[r2SCAN meta-GGA] Ba3Lu2O7 in I4/mmm (remark: without LO-TO splitting): highest-frequency Γ mode without LO–TO splitting = 537 cm⁻¹
[OFR2] CuHf₂Bi₃ in #115: computed energy band gap = 0.00 eV
[DFT (PBEsol)] Cs₂RbInF₆ in #225 (remark: without LO-TO splitting): highest-frequency Γ mode without LO–TO splitting = 493 cm⁻¹
[MACE-MPA-0 (machine-learned potential)] FeCo₅Ge₂ in #139: ΘD (elastic) = 384.4 K